First-principles data

unsupported 5-cation-layer (111) slab cleaved from ferroelectric o-Hf0.5Zr0.5O2 (Pca21), polar axis c, Hf and Zr in alternate planes, with 5 H2O taken up on each face per 45 Å² cell; r2SCAN+rVV10 (remark: not checked against measurements); average M–O_3c bond length on the negative polar face 2.11 Å; Bader charge averaged over O atoms bound to 3 cations on the face with negative polarization charge -1.32 e; average M–O_4c bond length on the negative polar face 2.18 Å; Bader charge averaged over O atoms bound to 4 cations on the face with negative polarization charge -1.34 e; mean bond distance to the cation for 1-coordinate OH on the negatively polarised face 2.08 Å; average QTAIM charge of OH with 1 cation neighbor at the surface with negative polarization charge -0.67 e
a free-standing (111) film of 10 cation layers cut from polar orthorhombic (Pca21) ZrO2, polar axis c, with 4 H2O taken up on each face and 1 × (H⁺ taken off on the positive face and H⁺ added on the negative face) per 46 Å² cell; r2SCAN+rVV10 (remark: not checked against measurements); average metal–oxygen bond distance for O bonded to 3 cations at the positively poled surface 2.14 Å; mean Bader partial charge on oxygen atoms bridging 3 cations at the face toward which the polarization points -1.31 e; average metal–oxygen bond distance for O bonded to 4 cations at the positively poled surface 2.20 Å; mean Bader partial charge on oxygen atoms bridging 4 cations at the face toward which the polarization points -1.34 e; ⟨d(M–OH)⟩ for OH bound to 1 cation on the P+ face 2.12 Å; mean atoms-in-molecules (AIM) charge of OH linked to 1 cation on the positively poled face -0.71 e
free-standing HfO2 slab (parent phase: cubic Fm-3m, orientation: (110), cation layers: 8), with 3 H2O taken up on each face per 36 Å² cell; r2SCAN+rVV10 (remark: not checked against measurements; the film left that phase as it relaxed, and what it became depends on the search; some molecules are loosely bound and turn easily; sensitive to the arrangement of H); mean bond distance from O to its 3 nearest-neighbor cations at the surface where the vacuum level is lower 2.07 Å; average Bader charge of 3-fold cation-coordinated oxygen at the lower-vacuum-level surface -1.31 e; mean d(cation–OH) for OH bonded to 1 cation on the face with lower E_vac 2.09 Å; mean net charge per OH from Bader analysis (bound to 1 cation, lower-vacuum-level face) -0.69 e; average cation–OH bond length for OH coordinated to 2 cations on the lower-vacuum-level face 2.16 Å; average net Bader charge of OH with 2 cation neighbors at the lower-vacuum-level surface -0.69 e